Simulation summary

compound  system  functional  remark  IR intensity per cell with the field normal to the surface [km/mol]
(101)-oriented alpha-cristobalite SiO$_2$ with 4.9 Q3 Si-OH surface sites per nm²  band of the bend of OH bonded to Si (mixed with the Si-O stretch of OH bonded to Si; motion of the slab's own bonds; the lower in wavenumber of 2 such; one mode per cell) at the reacting site before the step O-SiMe3* + MoO2Cl2 → O-MoO2Cl* + SiMe3Cl (earlier: SiMe3(NMe2) binds at O-H and loses NMe2 as HNMe2), 1.6 nm² cell  DFT-PBEsol  not checked against measurements  6.7